- Li2CaI4 (Cmmm): r2SCAN+D3(BJ) lowest Γ-point phonon frequency excluding acoustic modes (imaginary reported as negative) 39.85 cm^-1, average ε_∞ 3.745, n_∞ (orientational average) 1.935